Simulation summary

## half-Heusler LuAuSn
r²SCAN results
bulk modulus B: 96 GPa

## CuFeSeS [Pmm2, #25]
r²SCAN results
net spin moment: 0.00 μB/atom